First-principles data

With r2SCAN, we obtain for NdSbO4 (neodymium orthoantimonate) (P21/c, No. 14) a mean atoms-in-molecules (AIM) charge on Nd of 2.27 e, a mean atoms-in-molecules (AIM) charge on Sb of 3.08 e and a mean atoms-in-molecules (AIM) charge on O of -1.34 e.
Calculations on InCu3Ca4 (Pmm2, No. 25) with r2SCAN yield a mean atoms-in-molecules (AIM) charge on Ca of 1.31 e, a mean atoms-in-molecules (AIM) charge on Cu of -1.29 e and a mean atoms-in-molecules (AIM) charge on In of -1.35 e.